| compound | symmetry | case | theory | remark | result |
|---|---|---|---|---|---|
| Sb2STe2 | R3m | +0.5% biaxial strain in the (0001) plane | PBE+D3(BJ) | - | atomic volume 28.6 Å³ per atom |
| PtSeTe | P-3m1 | P-3m1 order with 25% unlike pairs | r²SCAN+rVV10 | - | density of states within about 0.4 eV of the Fermi energy 0.295 states/eV per atom |
| Cs2Se | P6_3/mmc, hexagonal | - | HSE06@PBE | - | computed min. direct gap 2.744 eV |
| Ge2As2S2Te3 | Cm, monoclinic | - | DFT-r2SCAN | doubtful: the gap is so narrow that the bands may be inverted | hole effective mass mh* harmonically averaged over directions 0.196 m_e |
| Ca6NiAu7 | R-3, rhombohedral | - | DFT-PBE | - | formation energy from the elements -0.70 eV/atom |
| GeSi3O8 | P-4 | +1.6% biaxial strain in the (001) plane | PET-OMat-S (machine-learned potential) | - | atomic volume 16.0 Å³ per atom |
| CaPb2 | P6_3/mmc, hexagonal | - | DFT-PBEsol | - | formation energy from the elements -0.34 eV/atom |
| SnSi7 | Pm, monoclinic | +1.5% biaxial (100) strain at constant perpendicular cell length | GFN1-xTB (tight binding) | - | elastic strain energy 5.891 meV per atom; average in-plane stress (tensile positive) 2.638 GPa |
| ZrMoSeSTe2 | P3m1, trigonal | - | rev-vdW-DF2 | - | density of states within about 0.2 eV of the Fermi energy 0.523 states/eV per atom |
| Cd6As3Bi | R-3m, rhombohedral | - | DFT-PBEsol | - | formation energy from the elements 0.14 eV/atom |
| NaSb | P6_3/mmc, hexagonal | NiAs-type starting geometry | DFT-PBE | doubtful | Fermi velocity averaged over the Fermi surface 3.328 10⁵ m/s |
| GaAlNP | P3m1, trigonal | - | DFT (LDA) | doubtful | GH 56.63 GPa; Hill-averaged Young's modulus 145.3 GPa; elastic stiffness coefficient c11 174.5 GPa; elastic stiffness coefficient c12 77.19 GPa; elastic stiffness coefficient c13 59.72 GPa; elastic stiffness coefficient c33 272.9 GPa |
| Sr2TiFeO6 | P4/mmm, tetragonal | - | DFT-HSE06 | - | total magnetic moment per atom 0.40 μB/atom |
| PbSnTe2 | P4/mmm, tetragonal | - | DFT (LDA) | - | B0 49 GPa |
| Ba3HfF10 | Pmmm, orthorhombic | - | DFT-PBE | - | volumetric mass density 5.791 g/cm^3; mean distance to the closest neighbouring atom 2.396 Å; unit-cell parameter a 3.969 Å; b-axis length 7.093 Å; lattice constant c 7.951 Å; average distance from the Ba site to the atoms in its nearest-neighbour shell 2.855 Å |
| Co2Ni2Cu4Al7 | P3m1, trigonal | under biaxial strain of -2.4% in the (0001) plane | EAM (force field) | - | atomic volume 14.8 Å³ per atom |